DFT results

Crystal & Symmetry & System & Method & Surface energy [J/m²] \\
\hline
SrCo2Ga3 & Cmcm & (120) surface & r²SCAN & 1.22 \\
(011) AgHgSeF surface & Pmma, No. 51 & - & r²SCAN & 0.21 \\
(001) FePd5 surface & Cmmm, No. 65 & - & r²SCAN & 1.77 \\
(111) In2SnSe surface & I-42d, No. 122 & - & r²SCAN+rVV10 & 0.58 \\